Crystal & System & Theory & Remark & Result \\
\hline
α-cristobalite SiO2(101) with 4.9 single silanols per nm² & band of the rock of NH2 bonded to Hf (one mode per cell) at the reacting site after the step O-HfCl3* + NH3 → O-HfCl2(NH2)* + HCl (earlier: HfCl4 binds at O-H and loses Cl as HCl), 1.6 nm² cell & rev-vdW-DF2 & not checked against measurements; the product may have lower forms & infrared intensity (per cell, field normal to the surface) 0.1 km/mol \\
hydroxylated α-Al$_2$O$_3$(0001) (15.3 bridging OH/nm²) & band of the Al-O stretch of OH bonded to two Al (mixed with the motion of the slab's own bonds; 3 modes per cell) at the reacting site after the step O-H* + HfI4 → O-HfI3* + HI, 1.4 nm² cell & rev-vdW-DF2 & not checked against measurements; the product may have lower forms; less sure, as it couples to atoms that were held & infrared intensity (per cell, field normal to the surface) 21 km/mol \\
clean Ge(001)-(2×1) surface & band of the rock of SiH3 bonded to Si (2 modes per cell) at the reacting site after the step Si2H6(g) → Si2H5* + H* (at neighbouring atoms of two dimers in one row (bare Ge and bare Ge)), 2.6 nm² cell & GGA-PBEsol & not checked against measurements; the product may have lower forms & infrared intensity (per cell, field normal to the surface) 4.6 km/mol \\
clean Si(001)-(2×1) surface & band of the scissor of AsH2 bonded to Si (one mode per cell) at the reacting site after the step AsH3(g) → AsH2* + H* (at neighbouring atoms of two dimers in one row (bare Si and bare Ge)), 2.4 nm² cell & rev-vdW-DF2 & not checked against measurements; the product may have lower forms & infrared intensity (per cell, field normal to the surface) 0.2 km/mol \\
(0001)-oriented β-Si$_3$N$_4$ with 6.0 NH$_2$ and 6.0 NH surface species per nm² & band of the umbrella of CH3 bonded to C (mixed with the wag of CH2 bonded to C and N; 4 modes per cell) at the reacting site after the step N-H* + Hf(NEtMe)4 → N-Hf(NEtMe)3* + HNEtMe, 1.5 nm² cell & GGA-PBEsol & not checked against measurements; the product may have lower forms; rough, from few k-points & infrared intensity (per cell, summed over both in-plane directions) 44 km/mol \\
bare ruthenium (0001) substrate & band of the antisymmetric C-H stretch of CH3 bonded to C (2 modes per cell) at the reacting site after the step EtSH → SEt* + H* (EtSH dissociates at a bond to H), 1.0 nm² cell & r²SCAN+rVV10 & not checked against measurements; the product may have lower forms & infrared intensity (per cell, field normal to the surface) 7.6 km/mol \\
hydroxyl-terminated monoclinic HfO$_2$($\bar{1}$11) with 2.3 terminal and 2.3 bridged OH per nm² & band of the N-H stretch of NH bonded to C and Hf (one mode per cell) at the reacting site after the step OH* + aniline → NHPh* + H2O, 1.3 nm² cell & r²SCAN+rVV10 & not checked against measurements; the product may have lower forms & infrared intensity (per cell, field normal to the surface) 1.4 km/mol \\
diamond(111), with one H on each top C atom & band of the bend of CH bonded to three C (mixed with the motion of the slab's own bonds; 10 modes per cell) at the reacting site before the step C-H* + MoO2Cl2 → C-MoO2Cl* + HCl, 0.9 nm² cell & GGA-PBEsol & not checked against measurements & infrared intensity (per cell, field normal to the surface) 0.0 km/mol \\